Computed values

Crystal	Symmetry	Functional	Net moment [μB per atom]
chalcopyrite CdGeAs2	I-42d	HSE	0.00